DFT results

monoclinic ordered Sn0.5Si0.5O2 in P21/c, #14, -1% strain applied along the [100] axis by GGA-PBEsol => computed band gap 2.12 eV
orthorhombic GeZr2O6 in Immm, #71, at a pressure of 4 GPa by GGA-PBEsol => computed band gap 0.81 eV
tetragonal ordered Cd0.5Hg0.5Br2 in P-4m2, #115, +0.75% biaxial strain parallel to (001) by HSE06@PBE => computed band gap 2.77 eV
orthorhombic Cu3AgO2 in Cmce, #64, -1% biaxial strain parallel to (001) by r2SCAN+D3(BJ) => computed band gap 0.67 eV